Within RPBE on r2SCAN+rVV10 geometries, a short-circuited RuO2(100)/Hf0.5Zr0.5O2(001)/RuO2(100) capacitor with a polar Pca2_1 film and O-terminated electrodes (8 cation planes thick, ordered alloy, rutile RuO2 strained to fit the film, abrupt single-domain model, polarization counted from cubic fluorite, with 1/2 O added for each outermost cation at its top interface, polarized away from the top interface) (remark: not checked against measurements; sensitive to spin; the film became distorted at an interface; sensitive to spin in the reference capacitor; the reference film became distorted at an interface) is found to have an electron barrier shift ΔΦe at the upper interface (nonstoichiometric minus stoichiometric) of 0.37 eV.